In the lab, Cu (Fm-3m) shows a mean surface energy of 1.65 J/m² (solid-vapour). We ran DFT-PBEsol on the (110) surface of Cu (5.0 Å thick layer) and found that its surface energy σ is 1.9 J/m^2.